{"formula": "T-phase (P4mm) BaTiO3 (001) layer between two grounded Pt (001) contacts", "case": "TiO2-terminated film, 17 cation planes, fcc Pt electrodes clamped to the film lattice, abrupt monodomain model, top interface with a full layer of Nb on the outermost cation sites, polarization pointing into the top interface", "xc": "LDA on r2SCAN+rVV10 geometries", "remark": "not checked against measurements; a band edge may be pinned at the Fermi level; carriers spilled into the film in r2SCAN+rVV10, so barriers and fields reflect a pinned band edge, not the interface in the reference capacitor", "change in conduction band offset at the top electrode relative to the stoichiometric interface [eV]": 0.73}
{"formula": "ferroelectric o-phase (Pca21) ZrO2 (001) layer between two grounded Mo (110) contacts", "case": "thickness 8 cation planes, bcc Mo matched in-plane to the film, ideal abrupt single-domain model, P measured from the cubic fluorite reference, per outermost cation at the top interface 1/2 O taken out and 1/2 F put in, P directed at the top interface", "xc": "r2SCAN+rVV10", "remark": "not checked against measurements", "change in conduction band offset at the top electrode relative to the stoichiometric interface [eV]": 0.24}
{"formula": "a shorted capacitor of wurtzite Al0.67Sc0.33N (0001) between Ti-ended TiN(111) electrodes", "case": "8 cation planes thick, ordered alloy with zigzag chains of the rarer cation, rock-salt TiN strained to fit the film, single domain, with In in place of all the outermost cations at its top interface, polarized toward the top interface", "xc": "r2SCAN+rVV10", "remark": "not checked against measurements; the electrode is strained by up to 5.6%; an interface reacted", "change in conduction band offset at the top electrode relative to the stoichiometric interface [eV]": -0.62}
{"formula": "ferroelectric o-phase (Pca21) HfO2 (111) layer between two grounded Ru (0001) contacts", "case": "6 cation planes thick, hcp Ru strained to fit the film, abrupt single-domain model, polarization counted from cubic fluorite, with 1/2 O added for each outermost cation at its top interface, polarized away from the top interface", "xc": "TASK on r2SCAN+rVV10 geometries", "remark": "not checked against measurements", "change in conduction band offset at the top electrode relative to the stoichiometric interface [eV]": 0.65}
{"formula": "a shorted capacitor of polar (Pca21) Hf0.5Zr0.5O2 (001) between Ti-ended TiN(111) electrodes", "case": "8 cation planes thick, ordered alloy, rock-salt TiN strained to fit the film, abrupt single-domain model, polarization counted from cubic fluorite, with 1/2 O added and 1/2 H added for each outermost cation at its top interface, polarized toward the top interface", "xc": "LDA on r2SCAN+rVV10 geometries", "remark": "not checked against measurements; the reference film became distorted at an interface", "change in conduction band offset at the top electrode relative to the stoichiometric interface [eV]": 0.60}
{"formula": "a shorted capacitor of polar (Pca21) Hf0.5Zr0.5O2 (111) between Rh(111) electrodes", "case": "6 cation planes thick, ordered alloy, fcc Rh strained to fit the film, abrupt single-domain model, polarization counted from cubic fluorite, with 1/2 F added for each outermost cation at its top interface, polarized away from the top interface", "xc": "RPBE on r2SCAN+rVV10 geometries", "remark": "not checked against measurements", "change in conduction band offset at the top electrode relative to the stoichiometric interface [eV]": 0.04}